First-principles data

compound	symmetry	case	method	remark	smallest-magnitude principal value of the ¹¹⁵In hyperfine tensor [MHz]	principal ¹¹⁵In hyperfine coupling constant of intermediate magnitude [MHz]	¹¹⁵In hyperfine A-tensor eigenvalue with the largest absolute value [MHz]
c-In$_2$O$_3$	-	Al–Zn complex (Al$_{\mathrm{In}}$–Zn$_{\mathrm{In}}$), charge 0, spin 1/2, on the In site with 6 O at a mean 2.18 Å and the In site with 6 O at a mean 2.19 Å, about C1 symmetry, nucleus: In with 6 O at 2.13 to 2.27 Å, 4.89 Å from the atom with the most spin	HSE06	a lower, rearranged state exists; the isotropic part lacks core polarization	-21.3	-23.9	-24.1
zinc-blende InP	F-43m	Si on P's site, charge 0, spin 1/2, about Cs symmetry, nucleus: In with 3 P at 2.54 to 2.56 Å and 1 Si at 2.65 Å, 2.65 Å from the atom with the most spin	HSE06	sensitive to the k-mesh; rough, as it's sensitive to the k-mesh; the isotropic part lacks core polarization	89.8	-91.3	-93.6